First-principles data

We ran ωB97M-V//ωB97X-D3(BJ) on the gas-phase dissociation SiMe3(OiPr)⁺ → SiMe3 + OiPr⁺ (rearranged) (remark: not checked against measurements) and found that its dissociation energy at 0 K is 1.64 eV.

When the gas-phase dissociation GeH2I2⁻ → GeHI2 + H⁻ is calculated with ωB97M-V//ωB97X-D3(BJ) (remark: not checked against measurements), the dissociation energy at 0 K is 4.04 eV.